At the PBEsol level, GaNiRu₂Sc₄ (space group R-3m) shows a D(E) averaged from about 0.4 eV below to about 0.4 eV above EF of 0.538 states/eV per atom.
At the r²SCAN level, Sn₄Si₄C₅Ge₃ (space group P1) (remark: doubtful) shows a D(E) averaged from about 0.4 eV below to about 0.4 eV above EF of 0.092 states/eV per atom.
At the BEEF-vdW level, RhRu₃La₂Ge₄ (space group P-4m2) shows a D(E) averaged from about 0.4 eV below to about 0.4 eV above EF of 0.479 states/eV per atom.
According to HSE06, O substituting for N in W2N (space group P63/mmc) (1 in 8) has a D(E) averaged from about 0.4 eV below to about 0.4 eV above EF of 0.425 states/eV per atom.
According to HSE06, neutral Yᵢ in Ga₂PdY₃Mg₃ (space group P31m) (27-atom simulation cell) (remark: doubtful: a label or description may not fit the structure that was computed) has a D(E) averaged from about 0.4 eV below to about 0.4 eV above EF of 0.409 states/eV per atom.
At the HLE17 level, CuNi₄Co₃ (space group P4mm) shows a D(E) averaged from about 0.4 eV below to about 0.4 eV above EF of 0.948 states/eV per atom, a spin polarization near the Fermi level of -74.16 % and a highest spin moment of any atom of 1.787 Bohr magnetons.
At the r²SCAN level, Ag₃PtNiY₃ (space group P-62c) shows a D(E) averaged from about 0.4 eV below to about 0.4 eV above EF of 0.583 states/eV per atom and an Y₃Pt₂Ag₃–Y₃Ni₂Ag₃ mixing energy (P-62m endmembers as reference) of 4.572 meV/atom.
According to AM05, W_{Ir} in CsCl-type AlIr (1 of 16 replaced) (remark: doubtful: a missing or small moment may come from starting with too little spin, or none) has a D(E) averaged from about 0.4 eV below to about 0.4 eV above EF of 0.279 states/eV per atom.
According to PBEsol, ScHf2Zn9 (space group C2/m) has a D(E) averaged from about 0.4 eV below to about 0.4 eV above EF of 0.633 states/eV per atom.
According to r²SCAN, Ga_{Zn} (site 2 of 4) in Zn₈VHf₃ (space group Cm) (1 of 24 replaced) has a D(E) averaged from about 0.4 eV below to about 0.4 eV above EF of 0.467 states/eV per atom, a spin polarization near the Fermi level of -8.91 %, a net μ_spin per cell of 4.115 Bohr magnetons and a highest spin moment of any atom of 2.618 Bohr magnetons.
According to r²SCAN, a neutral N vacancy (site 4 of 7) in Hf2Zr4TiN7 (space group Cm) (42-atom cell) has a D(E) averaged from about 0.4 eV below to about 0.4 eV above EF of 0.342 states/eV per atom.
At the PBEsol level, Hf5Zr3C8 (space group P3m1) shows a D(E) averaged from about 0.4 eV below to about 0.4 eV above EF of 0.163 states/eV per atom.
According to PBEsol, Te substituting for P (site 1 of 2) in B7N5P2 (space group R3m) (25% Te) has a D(E) averaged from about 0.4 eV below to about 0.4 eV above EF of 0.095 states/eV per atom.
At the HISS level, Au_{Ir} in Al₃IrMg₂ (space group R-3m) (1 of 8 replaced) shows a D(E) averaged from about 0.4 eV below to about 0.4 eV above EF of 0.286 states/eV per atom.
According to PBEsol, neutral V_{Si} in Fe₆GeSi (space group P4/mmm) (32-atom simulation cell) has a D(E) averaged from about 0.4 eV below to about 0.4 eV above EF of 0.829 states/eV per atom, a spin polarization near the Fermi level of -39.34 %, a net μ_spin per cell of 52.51 Bohr magnetons and a highest spin moment of any atom of 2.317 Bohr magnetons.
According to r²SCAN, Pt4MgGa5 (space group Cm) has a D(E) averaged from about 0.4 eV below to about 0.4 eV above EF of 0.245 states/eV per atom and a Pt₂Mg₃–Pt₂Ga₃ mixing energy (P-3m1 endmembers as reference) of -44.47 meV/atom.
At the HSE06 level, neutral V_{Ni} in Ni₂La₂GeSi (space group P4mm) (24-atom simulation cell) shows a D(E) averaged from about 0.4 eV below to about 0.4 eV above EF of 0.589 states/eV per atom.
At the HISS level, V₃Ti₂Si₄ (space group P2₁/c) shows a D(E) averaged from about 0.4 eV below to about 0.4 eV above EF of 0.326 states/eV per atom.
At the PBEsol level, a neutral Bi vacancy (site 1 of 2) in Y5SbBi4 (space group Immm) (30-atom cell) shows a D(E) averaged from about 0.4 eV below to about 0.4 eV above EF of 0.270 states/eV per atom.
At the BEEF-vdW level, P_{C} in Si₃C (space group P-6m2) (1 of 8 replaced) shows a D(E) averaged from about 0.4 eV below to about 0.4 eV above EF of 0.138 states/eV per atom.
According to WC, TaNb2Mo2W (space group C2/m) has a D(E) averaged from about 0.4 eV below to about 0.4 eV above EF of 0.720 states/eV per atom.
At the SOGGA level, Cu substituting for Ru in Nb4VRu (space group P4/mmm) (1 in 4) shows a D(E) averaged from about 0.4 eV below to about 0.4 eV above EF of 1.005 states/eV per atom.
At the rVV10 level, Te substituting for Se in Ta3WS6Se2 (space group Imm2) (1 in 4) shows a D(E) averaged from about 0.4 eV below to about 0.4 eV above EF of 0.534 states/eV per atom.
According to r2SCAN+D3(BJ), Ta₂Se (space group P4/nmm) has a D(E) averaged from about 0.4 eV below to about 0.4 eV above EF of 0.544 states/eV per atom.
At the HISS level, S_{Se} in SnHgCu₂Se₂Te₂ (space group C2) (1 of 8 replaced) shows a D(E) averaged from about 0.4 eV below to about 0.4 eV above EF of 0.012 states/eV per atom.
According to r²SCAN, neutral Al_{Mn} in Al₈Mn₄Ca (space group I4/mmm) (26-atom simulation cell) (remark: not the ground state; doubtful) has a D(E) averaged from about 0.4 eV below to about 0.4 eV above EF of 0.573 states/eV per atom.
At the r2SCAN+SOC level, W_{Mo} (14-fold site) in RhMo₃Nb₄ (space group Pmmm) (1 of 12 replaced) shows a D(E) averaged from about 0.4 eV below to about 0.4 eV above EF of 0.631 states/eV per atom.
According to SG4, neutral In_{Co} (9-fold site) in In₄Co₂La₃ (space group P3) (27-atom simulation cell) has a D(E) averaged from about 0.4 eV below to about 0.4 eV above EF of 0.809 states/eV per atom.
According to PBEsol, HfZr2Ti5N4 (space group Pmm2) has a D(E) averaged from about 0.4 eV below to about 0.4 eV above EF of 0.530 states/eV per atom.
According to HSE06, neutral V_{Nb} (site 4 of 4) in Nb₄Hf₂CN₅ (space group P3m1) (48-atom simulation cell) has a D(E) averaged from about 0.4 eV below to about 0.4 eV above EF of 0.216 states/eV per atom.
At the HISS level, Ag_{Bi} in BiZr₆Sb (space group Pm-3) (1 of 4 replaced) shows a D(E) averaged from about 0.4 eV below to about 0.4 eV above EF of 0.939 states/eV per atom.
According to SG4, Cd_{Sn} in SnPdPt₆ (space group P4/mmm) (1 of 4 replaced) has a D(E) averaged from about 0.4 eV below to about 0.4 eV above EF of 1.028 states/eV per atom.